Simulation summary

| formula | system | method | remark | initial-state ΔBE(O 1s) vs. the O mean in the defect-free film [eV] | ΔEB(O 1s, initial state) with respect to the same site in the defect-free cell [eV] |
|---|---|---|---|---|---|
| underdense amorphous InGaZnO4 of density 5.24 g/cm³ | O atom (bonded to 1 In and 3 Zn; to 1 In and 2 Zn without the defect; 3.33 Å from the defect) at an O vacancy holding two H (charge +2; as one H on metal and a hydroxyl; the missing O was bonded to 2 In and 2 Zn; nearest metals Zn at 1.9 Å, Zn at 2.0 Å, In at 2.3 Å, In at 2.7 Å and Ga at 3.5 Å) | r2SCAN meta-GGA | not checked against measurements; a learned potential made the glass; without the cell's charged background, about 0.2 eV higher per unit of positive charge; with the core hole its sign may differ | 0.39 | 1.14 |